formula	space group	theory	remark	formation energy per atom [eV/atom]
ZrIrAs	P-62m	SCAN+rVV10	doubtful: it includes the strain energy of another functional's geometry	-1.0
ZrNbCN	P3m1	rev-vdW-DF2	doubtful: it includes the strain energy of another functional's geometry	-1.1
W$_2$O$_3$I$_4$	C2/m	SCAN+rVV10	-	-1.3
Cs3KAg2SbAs	Pm	r2SCAN meta-GGA	-	-0.5